First-principles data

DFT (PBEsol) predicts that monoclinic In2ZrCl6 in #12 has a cell parameter a of 12.11 angstrom, a cell parameter along the b axis of 7.019 angstrom, a c of 5.821 angstrom, a mass density of 3.581 g/cc, an average nearest-neighbor distance of 2.602 angstrom and a β angle of the conventional unit cell of 91.39 deg.
DFT (r2SCAN) predicts that rhombohedral Rh2Cu2Zn3 in #166 has a cell parameter a of 4.149 angstrom, a c of 18.15 angstrom, a mass density of 9.737 g/cc, an average nearest-neighbor distance of 2.533 angstrom and a shortest nearest-neighbor distance of 2.525 angstrom.
DFT (r2SCAN) predicts that a substitutional Mg impurity at the Ca site (Mg_Ca) (next to 8 Au, 4 Bi and 2 Ca) in hexagonal Ca2Au3Bi in #191 (doped with 12.5% magnesium) (remark: doubtful: differences from other cells or methods may come from unequal k-meshes, smearings or other settings) has a cell parameter a of 9.617 angstrom and a c of 3.595 angstrom.
DFT (r2SCAN) gives Ba2La4As3N2 in I4/mmm a cell parameter a of 4.917 angstrom, a c of 25.84 angstrom, a mass density of 5.757 g/cc, an average nearest-neighbor distance of 2.734 angstrom and a shortest nearest-neighbor distance of 2.488 angstrom.
r2SCAN+D3(BJ) gives Ta substituting for In (site 2 of 2) in gamma-InSe in R3m (1 in 14) a cell parameter a of 4.020 angstrom, a c of 25.16 angstrom, a mean distance between the dopant and its 4 nearest neighbours of 2.583 angstrom and a relative change in volume per atom of -0.684 %.
rev-vdW-DF2 predicts that Bi2Te2S in C2/m has a cell parameter a of 7.406 angstrom, a cell parameter along the b axis of 4.275 angstrom, a c of 10.30 angstrom, a mass density of 7.395 g/cc, an average nearest-neighbor distance of 3.030 angstrom and a mean S–neighbor distance (6 nearest neighbors) of 3.014 angstrom. Experiment gives Bi2Te2S (tetradymite, R-3m) a density of 7.237 g/cm³ (natural mineral).
DFT (r2SCAN) gives a substitutional Cd impurity at the Ga site (Cd_Ga) in tetragonal LaYPd5Ga2 in #123 (1/8 substitution) a cell parameter a of 4.271 angstrom, a c of 9.238 angstrom, a mean distance between the dopant and its 5 nearest neighbours of 2.612 angstrom and a relative change in volume per atom of 1.124 %.
DFT (r2SCAN) predicts that tetragonal Zr4IrGa in #97 has a cell parameter a of 6.666 angstrom and a c of 5.415 angstrom.
DFT (r2SCAN) predicts that a substitutional Au impurity at the Nb site (Au_Nb) (5-fold site) in tetragonal Nb4N3 (1/20 substitution) has a cell parameter a of 4.424 angstrom, a c of 8.611 angstrom, a mean distance between the dopant and its 5 nearest neighbours of 2.555 angstrom and a relative change in volume per atom of 1.222 %.
DFT (r2SCAN) gives a substitutional Pt impurity at the Sn site (Pt_Sn) in rhombohedral NiSnF6 in #148 (1/4 substitution) a cell parameter a of 5.028 angstrom, a c of 13.79 angstrom, a mean distance between the dopant and its 6 nearest neighbours of 1.956 angstrom and a relative change in volume per atom of -2.183 %.
DFT (r2SCAN) gives a substitutional Bi impurity at the Sn site (Bi_Sn) in tetragonal MgAg2SnSe4 in #82 (1/4 substitution) a cell parameter a of 6.120 angstrom, a c of 11.85 angstrom, a mean distance between the dopant and its 4 nearest neighbours of 2.737 angstrom and a relative change in volume per atom of 1.194 %.
DFT (r2SCAN) predicts that a substitutional B impurity at the Fe site (B_Fe) (site 1 of 2) in orthorhombic iron(II,III) oxide (Fe3O4) in #38 (1/18 substitution) has a cell parameter a of 10.00 angstrom, a cell parameter along the b axis of 2.786 angstrom, a c of 9.866 angstrom, a mean distance between the dopant and its 6 nearest neighbours of 2.190 angstrom and a relative change in volume per atom of 2.188 %.
DFT (r2SCAN) predicts that a substitutional Zn impurity at the Ga site (Zn_Ga) in tetragonal Ga4P3As in #121 (doped with 12.5% zinc) has a cell parameter a of 5.478 angstrom, a c of 11.07 angstrom, a mean distance between the dopant and its 4 nearest neighbours of 2.374 angstrom and a relative change in volume per atom of -0.410 %.
DFT (r2SCAN) predicts that Au substituting for Rh in WMoIrRh in Pmmm (1 in 8) has a cell parameter a of 3.874 angstrom, a cell parameter along the b axis of 3.888 angstrom, a c of 3.922 angstrom, a mean distance between the dopant and its 12 nearest neighbours of 2.787 angstrom and a relative change in volume per atom of 0.583 %.
DFT (r2SCAN) predicts that Mo substituting for Hf (3-fold site) in Hf4SeS in P-6m2 (1 in 16) has a cell parameter a of 3.389 angstrom, a c of 11.94 angstrom, a mean distance between the dopant and its 3 nearest neighbours of 2.514 angstrom and a relative change in volume per atom of -1.580 %.
r2SCAN+D3(BJ) predicts that trigonal Hf2TaSSe5 in #156 has a cell parameter a of 3.644 angstrom and a c of 18.49 angstrom.
DFT (PBEsol) gives moncheite (platinum ditelluride) a cell parameter a of 4.045 angstrom and a c of 5.151 angstrom. Experiment gives it a = 4.018, c = 5.212 Å (CdI2 type).
DFT (r2SCAN) predicts that V4CrCo in P4/mmm has a cell parameter a of 2.902 angstrom, a c of 8.751 angstrom, a mass density of 7.091 g/cc, an average nearest-neighbor distance of 2.501 angstrom and a shortest nearest-neighbor distance of 2.499 angstrom.
rVV10 gives La substituting for Nb in 2H-NbS2 in P63/mmc (1 in 8) a cell parameter a of 3.475 angstrom, a c of 11.96 angstrom, a mean distance between the dopant and its 6 nearest neighbours of 2.759 angstrom and a relative change in volume per atom of 5.705 %.
DFT (PBEsol) predicts that Pt substituting for Co in IrRhCoCu in P3m1 (1 in 9) has a cell parameter a of 2.651 angstrom, a c of 8.408 angstrom, a mean distance between the dopant and its 12 nearest neighbours of 2.645 angstrom and a relative change in volume per atom of 0.992 %.
DFT (r2SCAN) predicts that hexagonal CsSnBi in #186 has a cell parameter a of 4.622 angstrom, a c of 14.30 angstrom, a mass density of 5.782 g/cc, an average nearest-neighbor distance of 3.311 angstrom and a shortest nearest-neighbor distance of 3.024 angstrom.
DFT (r2SCAN) predicts that a substitutional Cu impurity at the Sn site (Cu_Sn) in tetragonal SnHg3Se4 in #121 (1/4 substitution) has a cell parameter a of 6.211 angstrom, a c of 12.47 angstrom, a mean distance between the dopant and its 4 nearest neighbours of 2.421 angstrom and a relative change in volume per atom of -4.710 %.
DFT (r2SCAN) predicts that trigonal RbCaVCl6 in #149 has a cell parameter a of 6.728 angstrom, a c of 7.131 angstrom, a mass density of 2.312 g/cc, an average nearest-neighbor distance of 2.534 angstrom and a mean nearest-neighbour (NN) separation for chlorine of 2.399 angstrom.
DFT (r2SCAN) gives orthorhombic CaPdCd in #62 a cell parameter a of 7.272 angstrom, a cell parameter along the b axis of 4.332 angstrom, a c of 8.502 angstrom, a mass density of 6.422 g/cc, an average nearest-neighbor distance of 2.872 angstrom and a shortest nearest-neighbor distance of 2.767 angstrom.